Simulation summary

According to r2SCAN+rVV10, the reaction Si2H6(g) → Si2H5* + H* (dissociative adsorption) at two neighbouring rebonded atoms at a step's foot (bare Si and bare Si) on 2×1-reconstructed Si(001) with rebonded SB steps, otherwise H-terminated (4.73 nm² cell) has a Si-Si distance at the transition state (a bond that the reaction forms) of 3.04 Å, a H-Si distance at the transition state (a bond that the reaction forms) of 2.10 Å, a Si-H distance at the transition state (a bond that the reaction breaks) of 1.56 Å and a lower bound on the transition state's imaginary frequency of 253 cm-1.